[HSE06 with spin–orbit coupling] NaInW2O8 in P2/c, electrons (remark: The electrons are so heavy that they may hop rather than move in bands, which the calculation assumes): (PF/τ)_max (300 K) = 13 ×10¹⁰ W/(m K² s), (PF/τ)_max (600 K) = 16 ×10¹⁰ W/(m K² s), (PF/τ)_max (900 K) = 16 ×10¹⁰ W/(m K² s)
[r2SCAN with spin–orbit coupling] SiP2Se6 in R3, CB electrons: (PF/τ)_max (300 K, abs(S) ≥ 100 μV/K) = 1.9 ×10¹⁰ W/(m K² s)
[HSE06 with spin–orbit coupling] Zn(N3)2 in C2, holes: (PF/τ)_max (300 K) = 6.7 ×10¹⁰ W/(m K² s), (PF/τ)_max (600 K) = 16 ×10¹⁰ W/(m K² s), (PF/τ)_max (900 K) = 19 ×10¹⁰ W/(m K² s)
[HSE06 with spin–orbit coupling] CdZnS2 in Pna21, holes: (PF/τ)_max (300 K, abs(S) ≥ 100 μV/K) = 10 ×10¹⁰ W/(m K² s)
[r2SCAN with spin–orbit coupling] monoclinic silver(I) carbonate, mobile holes (h⁺) (remark: The undoped crystal's own electrons and holes change the coefficient by 10 μV/K or more up to 10¹⁸ per cm³ at 600 K and up to 10¹⁹ at 900 K, and the second set's often at heavier doping and lower temperature too. Those values hang on the gap, and on giving electrons and holes the same relaxation time. r2SCAN usually makes a gap too narrow. HSE06 gives these bands a gap of 1.87 eV): (PF/τ)_max (300 K) = 19 ×10¹⁰ W/(m K² s), (PF/τ)_max (600 K) = 40 ×10¹⁰ W/(m K² s), (PF/τ)_max (900 K) = 58 ×10¹⁰ W/(m K² s)
[r2SCAN with spin–orbit coupling] Sr3WO6 (tristrontium tungstate) in P21/c, CB electrons: (PF/τ)_max (300 K) = 9.5 ×10¹⁰ W/(m K² s), (PF/τ)_max (600 K) = 23 ×10¹⁰ W/(m K² s), (PF/τ)_max (900 K) = 29 ×10¹⁰ W/(m K² s)
[r2SCAN with spin–orbit coupling] Ga2AlSb3 in I-4m2, electrons (remark: The undoped crystal's own electrons and holes change the coefficient by 10 μV/K or more up to 10¹⁸ per cm³ at 900 K, and the second set's often at heavier doping and lower temperature too. Those values hang on the gap, and on giving electrons and holes the same relaxation time. r2SCAN usually makes a gap too narrow. HSE06 gives these bands a gap of 0.96 eV): (PF/τ)_max (900 K, abs(S) ≥ 100 μV/K) = 77 ×10¹⁰ W/(m K² s)
[r2SCAN with spin–orbit coupling] NbO(PO4) (niobyl phosphate) in Pna21, CB electrons: (PF/τ)_max (300 K) = 28 ×10¹⁰ W/(m K² s), (PF/τ)_max (600 K) = 39 ×10¹⁰ W/(m K² s), (PF/τ)_max (900 K) = 44 ×10¹⁰ W/(m K² s)
[HSE06 with spin–orbit coupling] B1 lanthanum arsenide, mobile holes (h⁺): (PF/τ)_max (300 K) = 13 ×10¹⁰ W/(m K² s), (PF/τ)_max (600 K) = 41 ×10¹⁰ W/(m K² s), (PF/τ)_max (900 K) = 76 ×10¹⁰ W/(m K² s)
[r2SCAN with spin–orbit coupling] TbN in Fm-3m, holes (remark: The undoped crystal's own electrons and holes change the coefficient by 10 μV/K or more up to 10¹⁹ per cm³ at 600 K and up to 10²⁰ at 900 K, and the second set's often at heavier doping and lower temperature too. Those values, of which some even have their sign reversed, hang on the gap, and on giving electrons and holes the same relaxation time. r2SCAN usually makes a gap too narrow. In the DFT code and without spin-orbit coupling, HSE06 gives these bands a gap of 0.79 eV): (PF/τ)_max (300 K) = 19 ×10¹⁰ W/(m K² s), (PF/τ)_max (600 K) = 68 ×10¹⁰ W/(m K² s), (PF/τ)_max (900 K) = 130 ×10¹⁰ W/(m K² s)
[r2SCAN with spin–orbit coupling] GdFeO3-type BiRhO3, mobile holes (h⁺) (remark: The undoped crystal's own electrons and holes change the coefficient by 10 μV/K or more up to 10¹⁹ per cm³ at 600 K and up to 10²⁰ at 900 K, and the second set's often at heavier doping and lower temperature too. Those values, of which some even have their sign reversed, hang on the gap, and on giving electrons and holes the same relaxation time. r2SCAN usually makes a gap too narrow. HSE06 gives these bands a gap of 1.65 eV): (PF/τ)_max (300 K) = 20 ×10¹⁰ W/(m K² s), (PF/τ)_max (600 K) = 38 ×10¹⁰ W/(m K² s), (PF/τ)_max (900 K) = 45 ×10¹⁰ W/(m K² s)
[HSE06 with spin–orbit coupling] K2SiP2 in Ibam, electrons: (PF/τ)_max (600 K, abs(S) ≥ 100 μV/K) = 22 ×10¹⁰ W/(m K² s)